Simulation summary

r2SCAN+rVV10 with HSE06 band edges run on R3̄ TiNb₃O₆(101̄1) grown on F4̄3m SiGe(110) finished: valence offset (film less substrate) = -0.945 eV, conduction offset (film less substrate) = -0.605 eV
r2SCAN+rVV10 run on Fd-3m Lu2Ti2O7(100) on I-42m Zr3GeO8(001) finished: work of separation = 2.09 J/m², shortest distance across = 1.98 Å, interface dipole = -0.276 eV
r2SCAN+rVV10 run on Fm-3m CeO2(111) on R-3 MgPSe3(0001) finished: work of separation = 0.411 J/m², shortest distance across = 3.39 Å, interface dipole = 0.412 eV
r2SCAN+rVV10 with HSE06 band edges run on Pnnm CaCl₂(110) grown on P4̄m2 InGaSb₂(112) [zincblende (110)] finished: valence offset (film less substrate) = -3.94 eV, conduction offset (film less substrate) = 2.99 eV
DD-r2SCANH with spin-orbit coupling run on YSc3O6 (space group Ia-3) finished: excess of the least direct gap over the band gap by DD-r2SCANH = 0.06 eV
r2SCAN+rVV10 run on MoSSe on InSe finished: binding energy = 14.3 meV/Å², spacing = 3.53 Å, interface dipole = -0.0177 eV
r2SCAN+rVV10 with HSE06 band edges run on C2/m In₂Si₂O₇(010) grown on I4̄2d AgGaSe₂(110) finished: valence offset (film less substrate) = -2.57 eV, conduction offset (film less substrate) = 0.822 eV
r2SCAN+rVV10 run on Fm-3m Al(100) on P4/nmm SnO(001) (remark: this method failed a lab check: work of separation) finished: work of separation = 0.553 J/m²
r2SCAN+rVV10 run on Fm-3m BaF2(110) on R-3m RbLaS2(10-14), fit 2 finished: work of separation = 0.672 J/m², shortest distance across = 2.48 Å, interface dipole = -1.34 eV
r2SCAN+rVV10 with HSE06 band edges run on Pm3̄m TbHg(110) on a P3̄m1 Mg₃Nb₆O₁₁(112̄0) substrate (remark: this method failed a lab check: a barrier's change between two metals on one substrate; 4f levels left out) finished: electron barrier = 0.614 eV, hole barrier = 0.568 eV
a dielectric-dependent hybrid with spin–orbit coupling run on β-Al0.75In0.5Ga0.75O3/β-Al1.25In0.5Ga0.25O3 on β-Al0.5Ga1.5O3(010) finished: electron barrier from the first layer into the second = 0.471 eV, calculated first layer's gap = 4.94 eV, calculated second layer's gap = 5.64 eV
r2SCAN+rVV10 run on Fm3̄m Pt(111)/P4/mbm Hf₃Si₂(100) interface finished: work of separation = 5.82 J/m², shortest distance across = 2.34 Å, contact potential = 2.37 eV
r2SCAN+rVV10 run on F4̄3m HoAuSn(110)/P4̄m2 AlGaAs₂(112) [zincblende (110)] interface finished: work of separation = 1.48 J/m², shortest distance across = 2.57 Å, interface dipole = -0.514 eV
r2SCAN+rVV10 run on I4/mmm TiAl₃(001)/P4̄3m Cu₃NbS₄(100) interface (remark: this method failed a lab check: work of separation) finished: work of separation = 1.62 J/m²
r2SCAN with HSE06 band edges run on AuTc/a-ZrO₂ (remark: a learned potential made the glass; doubtful) finished: hole barrier = 3.46 eV
r2SCAN+rVV10 run on ZnGaPS (space group R3m) finished: energy of formation = -0.72 eV/atom
r2SCAN+rVV10 run on Pm3̄m YPd₃(111)/P6₃/mmc Zr(0001) interface finished: work of separation = 3.71 J/m², shortest distance across = 2.73 Å, contact potential = -0.256 eV
r2SCAN meta-GGA run on Na₇Al₃O₈ (sodium aluminum oxide) (space group P1̄) finished: net moment = 0.00 μB/atom
r2SCAN+rVV10 run on Ni(111)/1L MoSSe (Se side down) contact finished: unrelaxed work of separation = 1.18 J/m², spacing = 2.28 Å, work function of the contact = 4.99 eV, change of vacuum level on adding the sheet = 0.254 eV
r2SCAN meta-GGA run on Zr₅Si₃–ZnSe(001) interface finished: interface energy = 0.139 J/m²
r2SCAN+rVV10 run on Fm3̄m Pd(100)/R3̄m Ca₂PI(101̄4) interface (remark: this method failed a lab check: work of separation) finished: work of separation = 2.00 J/m²
r2SCAN+rVV10 with HSE06 band edges run on R-3 CrCl3(0001) on Fm-3m MgO(100) finished: valence offset (film less substrate) = -2.02 eV, conduction offset (film less substrate) = -4.80 eV
r2SCAN meta-GGA run on BiCu/a-ZrO₂ (remark: a learned potential made the glass; this method failed a lab check: effective work function on HfO₂) finished: effective work function = 4.40 eV
r2SCAN meta-GGA run on Ca₆TiO₈ (calcium titanium oxide) (space group Fm3̄m) finished: volume = 13.9 Å³/atom